DFT results

GGA-PBEsol predicts that YInF6 in P4/mmm, #123 has a shear modulus (VRH average) of 31.94 GPa, a Young's modulus (Voigt–Reuss–Hill average) of 84.92 GPa, an elastic tensor component C11 of 216.0 GPa, an elastic tensor component C12 of 15.53 GPa and an elastic tensor component C13 of 16.72 GPa.